First-principles data

crystal & symmetry & case & theory & remark & result \\
\hline
hcp Ru (21$\bar{3}$1) twin grain boundary with B solute atoms & - & interstitial, 1.07 solute atoms/nm² & r2SCAN meta-GGA & - & d$_{min}$(B-Ru) 2.11 Å; q$_{Bader}$(B solute) -0.16 e; change in grain boundary normal expansion with respect to the clean boundary 0.06 Å \\
amorphous Si$_{3}$N$_{4}$ with surface densities of 4.3 NH$_{2}$ and 4.3 NH per nm² & - & reaction C5H7O2* + H2O → Hacac + OH* at a full inhibitor layer of acetylacetone (enol) (bound by Hacac + NH2* → C5H7O2* + NH3; 3.4 per nm²), A = 1.16 nm² per cell & optB88-vdW//r2SCAN+rVV10 & r2SCAN+rVV10 missed its lab check on layers' densities and losses; a higher saddle may lie on the way; its edge-sharing tetrahedra may be unusually reactive; one patch of a glass that a learned potential made; the slab has a lower form & activation barrier from the adsorbed state 0.95 eV; E$_{TS}$ relative to the separated reactants 0.58 eV \\
ZnInGaO$_{4}$ (indium gallium zinc oxide) & R3m & zinc-site aluminum & r2SCAN with HSE06 band edges & a further charge may be stable; this method missed its lab check & highest thermodynamically stable charge state 1 e; q$_{min}$ (lowest stable charge state) 0.00 e \\
amorphous GeS$_{2}$ network & - & reaction S-S + HF → S-F + H-S of one molecule with one S-S bond, lowest-lying among such bonds considered & PBE0-D3(BJ) on r2SCAN+rVV10 geometries & the same calculation in r2SCAN+rVV10 missed its lab check on reaction energies; a learned potential made the glass & Δ$_{r}$E relative to the infinitely separated molecule and glass, negative if exoergic 1.01 eV \\
free-standing (010)-oriented film of polar orthorhombic HfO$_{2}$ (Pmn21, 2 cation layers thick) & - & Miller indices referred to a 3.4 × 5.1 × 3.8 Å cell, clean surface & one-shot HSE06 on r2SCAN+rVV10 orbitals and geometries & this method missed its lab check; the k-mesh can miss a band edge & IP (bulk VBM, average of both sides) 8.57 eV \\
clean Mo(110) surface & - & N atom (in C8H24N4Ta; bonded to 2 C and Ta, and to Mo of the surface; N-C 1.45 to 1.47 Å, N-Ta 2.35 Å, N-surface Mo 2.19 Å) of reacted Ta(NMe2)5 (split into C8H24N4Ta (on Mo) and C2H6N (on Mo)), surface concentration Γ = 0.89 nm⁻² & r2SCAN on r2SCAN+rVV10 geometries & other products may be lower & ground-state Bader charge of N -1.24 e; final-state partial charge on N from Bader analysis, including the charge of the core hole -1.21 e; Bader electron gain ΔN of the adsorbate in response to core ionization (overestimates the transferred charge) 0.70 \\
gaseous RhMeF & - & name: fluoro(methyl)rhodium & ωB97M-V without VV10//ωB97X-D3(BJ) & not checked against measurements & orientationally averaged static electronic polarizability 7.25 Å³ \\
zinc-blende GeSi & - & silicon-site rhenium, ordered structure, -1 charge state, electron-phonon scattering neglected & PBEsol (partly with r2SCAN force constants) + T-matrix and Boltzmann transport & the same calculation in r2SCAN missed its lab check on dopants that give free carriers; the real, disordered material conducts heat much less well & concentration of defects at which the phonon thermal conductivity at 300 K falls by 10% 8.2e+17 cm^-3; concentration of defects at which the phonon thermal conductivity at 300 K falls by 50% 3e+19 cm^-3 \\
O on N's site in a stack of amorphous HfO2 between TaN(001) electrodes with 4.8 more O per nm² & - & 4.4 Å inside the electrode from interface 1, at a site bonded to 6 Ta, 8.0×10¹³ per cm² & DFT (PBEsol) & one site in one model & Bader effective charge of the O atom (negative = electrons gained) -1.37 e \\
amorphous In-Ga-Zn oxide (In:Ga:Zn = 5:1:6) & - & Zn atom (bonded to 3 O; to 4 O without the defect; 3.77 Å from the defect) at interstitial H (charge -1; as a hydroxyl; nearest metals Zn at 2.5 Å, In at 2.6 Å, In at 2.6 Å, Ga at 2.7 Å and Zn at 2.9 Å) & HSE06 on r2SCAN geometries & such values missed their lab check; a learned potential made the glass; it may ionize in a larger cell; metals trap two of the electrons, and in HSE06 such forms are almost never as stable as charge +1 & ⁶⁷Zn NMR quadrupolar coupling parameter C_Q 51.3 MHz \\
gas-phase ligand exchange WH2Cp2 + Zn(C2H5)2 → WH(C2H5)Cp2 + ZnH(C2H5) & - & - & r2SCAN-D4//ωB97X-D3(BJ) & not checked against measurements; part of the path wasn't followed, so the barrier may be higher & relative enthalpy ΔH of the singlet TS at 298 K (separated reactants as zero) 109.7 kJ mol⁻¹ \\
the aqueous cleavage of the Al-O bond of Al(OH)2(H2O)-OSi(OH)3 (a cluster model of a silicate of Al) by acetic acid & - & 3 further explicit waters, etchant at 1 mol/L, a path on which the metal first binds the new group & ωB97M-V/SMD//B3LYP-D4 & this method missed its lab check; includes the metal's uptake of water; the metal may hold too few waters; forms with a further bridge, which can be much lower, were left out & ΔG$_{RC}$ relative to isolated reactants (T = 25 °C) -14.7 kJ mol⁻¹; ΔG of TS1 for Al-O bond formation at 25 °C with respect to the separate reactants -5.8 kJ mol⁻¹; Gibbs free energy of the first intermediate (bond intact, new non-water ligand on the metal) relative to the separated reactants at 25 °C -21.4 kJ mol⁻¹; Gibbs free energy of the second transition state (H transfer) relative to the separated reactants at 25 °C -0.7 kJ mol⁻¹; ΔG(separated reactants → Int2) at 25 °C, with the bond still intact and a new ligand other than water on the metal -1.0 kJ mol⁻¹; free energy at 25 °C of the third activated complex (cleavage of the Al-O bond) with the separated reactants taken as zero 17.7 kJ mol⁻¹ \\
methylated a-SiO$_{2}$ representing SiOCH, with surface densities of 2.8 nm⁻² for Si-CH$_{3}$ and 1.4 nm⁻² for OH & - & reaction O-H* + RuCpEt(CO)2 → O-RuEt(CO)2* + CpH (RuCpEt(CO)2 = dicarbonyl(cyclopentadienyl)(ethyl)ruthenium), lateral cell area 1.45 nm², under 10 Pa of gas & transition-state theory on optB88-vdW//r2SCAN+rVV10 & r2SCAN+rVV10 missed its lab check on sticking probabilities; one patch of a glass that a learned potential made; the slab may have a lower form & log10 of the net rate per site in s⁻¹ at 150 °C, ignoring competing reactions -7.3; log10 of the net rate per site in s⁻¹ at 250 °C, ignoring competing reactions -5.3; log10 of the net rate per site in s⁻¹ at 350 °C, ignoring competing reactions -4.0; log10 of the net rate per site in s⁻¹ at 450 °C, ignoring competing reactions -3.3 \\
cubic gallium phosphide & - & gallium interstitial, charge 0, spin 1/2, about Cs symmetry, nucleus: P with 4 Ga at 2.30 to 2.38 Å, 2.3 Å from the atom with the most spin & DD-PBE0 on HSE06 geometries & this charge is never the stable one; the state is in doubt; the isotropic part lacks core polarization & isotropic ³¹P hyperfine coupling constant 133 MHz; ³¹P anisotropic hyperfine coupling constant b (A∥ = a + 2b) 17.5 MHz \\
a-Al$_{2}$O$_{3}$ functionalized with OH at 7.2 groups/nm² & - & Si atom (in C3H7Cl2Si; bonded to C and 2 Cl, and to O of the surface) of reacted Si(nPr)Cl3 (split into C3H7Cl2Si (on O) and Cl (with no bond to the surface)), surface concentration Γ = 0.90 nm⁻² & r2SCAN ΔSCF on r2SCAN+rVV10 geometries & its lab check passed, but had no case like this; one small patch, and a learned potential made the glass; the surface is metastable, as it has a lower form; other products may be lower & Si 2p3/2 binding energy (referenced to the vacuum level of the adsorbate-free surface, calibrated to one measured line) 108.03 eV \\
gas-phase dissociative electron attachment e⁻ + NHtBu → tBu⁻ + NH & - & parent molecule: tert-butylaminyl radical & ωB97M-V//ωB97X-D3(BJ) & not checked against measurements & thermodynamic threshold (T = 0 K) 3.43 eV \\
Hf(SiCl$_{3}$)Cl$_{3}$ → HfCl$_{3}$ + SiCl$_{3}$ (gas phase) & - & - & PBE0-D3(BJ)//ωB97X-D3(BJ) & not checked against measurements & bond strength (BDE, 0 K) 2.72 eV \\
Al(Me-amd)(CH3)2 adsorbed on Al-terminated RuAl(100) & - & Me-amd: N,N'-dimethylacetamidinate & optB88-vdW//rev-vdW-DF2 & the same calculation in rev-vdW-DF2 missed its lab check on binding energies & harmonic-oscillator adsorption free energy at 10 Pa, 200 °C -0.13 eV; harmonic-oscillator adsorption free energy at 10 Pa, 300 °C 0.25 eV; harmonic-oscillator adsorption free energy at 10 Pa, 400 °C 0.63 eV \\
gas-phase dissociative ionization e⁻ + C5Me5H → C5Me5⁺ + H + 2 e⁻ & - & parent molecule: pentamethylcyclopentadiene & PBE0-D3(BJ)//ωB97X-D3(BJ) & - & thermodynamic threshold (T = 0 K) 9.82 eV \\
c-silicon & - & germanium interstitial defect, net spin moment: 0 μB for charge 0, 1 μB for charge -1 & DD-r2SCAN & from an extrapolated curve; such barriers missed their lab check, and real ones can be far lower & classical barrier to electron trapping by the defect in charge state 0, from configuration-coordinate curves 0.00 eV \\
the aqueous cleavage of the Ga-N bond of [Ga(OH)3-NH2]⁻ (a cluster model of GaN in an alkali) by acid hydrolysis with H3O⁺ & - & 3 further explicit waters, etchant at 1 mol/L, hydrolysis & ωB97M-V/SMD//B3LYP-D4 & this method missed its lab check; the change with temperature is unreliable; the metal has fewer neighbors than in many solids, so may react far more easily than its film; the metal may hold too few waters; ωB97M-V's barriers on metals are below measured ones & ΔG‡(80 °C, largest rise from reactants or any earlier minimum) 39.1 kJ mol⁻¹; decadic logarithm of the Eyring–Polanyi rate per bond in s⁻¹ at 80 °C with etchant at 1 mol dm⁻³ 7.1; ΔG‡(160 °C, largest rise from reactants or any earlier minimum) 39.4 kJ mol⁻¹; decadic logarithm of the Eyring–Polanyi rate per bond in s⁻¹ at 160 °C with etchant at 1 mol dm⁻³ 8.2 \\
the aqueous equilibrium [GeCl(OH)3] + Cl⁻ + H⁺ ⇌ [GeCl2(OH)2(H2O)] & - & - & ωB97M-V/C-PCM//B3LYP-D4 with no outer waters and a literature proton hydration energy & not checked against measurements, and ωB97M-V/SMD's mean absolute error on binding constants is 8.1 log units & log K$_{eq}$ at 25 °C -4.6 \\
gaseous Mo(C2H4)(CO)5 & - & - & PBE0-D3(BJ) & - & shortest centre–ligand Mo–C bond length 1.994 Å; d$_{max}$(Mo-C), center to ligand 2.424 Å; IAO net atomic charge on the central molybdenum atom 0.28 e; Q$_{Bader}$ of the central Mo 1.30 e \\
bixbyite indium oxide & - & indium-site nickel, charge -1, spin 1, on the In site with 6 O at a mean 2.18 Å, about S6 symmetry, nucleus: Ni with 6 O at 2.15 Å, part of the defect and with the most spin & PBEsol on HSE06 geometries & transition-metal guests' couplings missed their lab check; much of the isotropic part may be the PAW potential's error; the orbital term is left out, and may be large & Fermi contact term for ⁶¹Ni 68.8 MHz \\
pseudomorphic Ru on Ni(111) & - & - & RPBE & the same calculation in r2SCAN+rVV10 missed its lab check on wetting & per-atom energy of added monolayer 3 with the unstrained bulk metal as zero 0.54 eV \\
Si adlayer on the Ni(111) surface & - & in-plane cell area 0.85 nm² & RPBE//rev-vdW-DF2 & not checked against measurements; lies above a mixture of thinner and denser layers in rev-vdW-DF2 & mean energy of formation per adsorbate from SiH$_{4}$(g) and H$_{2}$(g) at 4.7 per nm² -0.57 eV; mean energy of formation per adsorbate from SiH$_{4}$(g) and H$_{2}$(g) at 7.1 per nm² -0.57 eV; mean energy of formation per adsorbate from SiH$_{4}$(g) and H$_{2}$(g) at 9.4 per nm² -0.61 eV \\
CoSi$_{2}$ (cobalt disilicide) & Fm$\bar{3}$m & fluorite phase, compressive loading parallel to [110], uniaxial stress condition & r2SCAN meta-GGA & - & volumetric strain (expansion positive) under 0.8% compressive strain -0.3 %; volumetric strain (expansion positive) under 2% compressive strain -0.6 %; volumetric strain (expansion positive) under 4% compressive strain -1.0 % \\
surface reaction RuCl4* + H* → RuCl3* + HCl* on the Ru/Si-terminated (110) surface of CsCl-type RuSi & - & - & r2SCAN+rVV10//rev-vdW-DF2 & this method puts whole depositions too far uphill & energy change of the surface reaction, each species adsorbed on its own 0.82 eV \\
Pd adatom on a free-standing 1T-PtS$_{2}$ monolayer containing a single top-layer S vacancy & - & activated state for permeation through the membrane & r2SCAN+rVV10 & - & Δz from the sheet mid-plane (positive upward) 1.18 Å; Bader charge on the Pd atom 0.19 e; Hirshfeld magnetic moment of Pd 0.00 μB; net magnetic moment (spin) 0 μB; nearest-neighbour Pd–Pt distance 2.54 Å; energy required to deform the sheet 3.29 eV \\
gaseous CuF2⁻ & - & singlet, anion of: copper difluoride & ωB97X-D3(BJ) & - & Hirshfeld charge on Cu 0.09 e; Hirshfeld partial charge on each fluorine atom -0.55 e \\
Fe adatom on a free-standing 1T-TiS$_{2}$ monolayer containing a single top-layer S vacancy & - & as adsorbed, incident from above, supercell with 47 atoms in the sheet & r2SCAN+rVV10 & - & work function Φ from the vacuum level on the atom's side 5.47 eV \\
elementary step AlH(CH$_{2}$CHCH$_{2}$)* → AlH* + CH$_{2}$CHCH$_{2}$* on IrAl(110) with mixed Al/Ir termination & - & - & harmonic transition-state theory on RPBE//rev-vdW-DF2 & - & log10 k$_{f}$(200 °C) in s⁻¹ 6.7; log10 k$_{f}$(300 °C) in s⁻¹ 7.8; log10 k$_{f}$(400 °C) in s⁻¹ 8.5; log10 of the reverse rate constant in s⁻¹ at 300 °C, per site at unit coverages 5.1 \\